DFT results

HISS predicts that a neutral Se vacancy in a sheet of VSe2H (supercell size: 48 atoms) has an ionization energy of 5.58 eV.
PBEsol+D3(BJ) gives a cubic AuBiAs(001) slab (space group P2_13) (film thickness 6.6 Å) an ionization energy of 4.52 eV.
AM05 predicts that a rhombohedral BaSnO3(11-20) slab (space group R-3) (film thickness 5.7 Å) has an ionization energy of 4.81 eV. When BaSnO3 (Pm-3m) is measured, the ionisation energy is 7.01 eV.
rVV10 predicts that a nanosheet of triclinic CuC3NH4I (space group P-1) (N = 2 layers) has an ionization energy of 4.60 eV.
DFT-PBEsol predicts that a trigonal Ge2Si(10-10) slab (space group P-3m1) (10.3 Å layer with hydrogen surface passivation) has an ionization energy of 4.56 eV.
DFT-HSE06 gives a monoclinic InGa3N2As2(010) slab (space group Cm) (film thickness 5.4 Å) an ionization energy of 5.32 eV.
DFT-HSE06 gives an orthorhombic CoPTe(010) slab (space group Pca2_1) (film thickness 17.4 Å) an ionization energy of 5.34 eV.
DFT-PBEsol predicts that the (100) surface of Sc2Ga3AlN6 (space group C2/m) (13.6 Å film) has an ionization energy of 4.25 eV.
DFT-r2SCAN predicts that a rhombohedral BaVF6(11-20) slab (space group R-3) (film thickness 7.4 Å) has an ionization energy of 6.49 eV.
HSEsol gives the (101) surface of K2SCl4Br2 (space group I4/m) (17.0 Å film) an ionization energy of 6.69 eV.
DFT-r2SCAN predicts that a rhombohedral RbTlI2(10-10) slab (space group R-3m) (film thickness 4.3 Å) has an ionization energy of 5.56 eV.
HSEsol gives a monoclinic Mg2AgInS4(010) slab (space group Cm) (film thickness 8.1 Å) an ionization energy of 6.42 eV.
DFT-HSE06 gives a rhombohedral CsICl6(11-20) slab (space group R-3m) (film thickness 10.0 Å) an ionization energy of 7.71 eV.
r²SCAN+rVV10 gives an orthorhombic Na4TlI5(100) slab (space group Immm) (film thickness 9.1 Å) an ionization energy of 5.19 eV.
DFT-HSE06 gives a rhombohedral KNCO(11-20) slab (space group R3m) (film thickness 10.4 Å) an ionization energy of 6.47 eV.
PBEsol+D3(BJ) gives a trigonal Cs2CaCdI6(10-10) slab (space group P-3m1) (film thickness 7.1 Å) an ionization energy of 5.51 eV.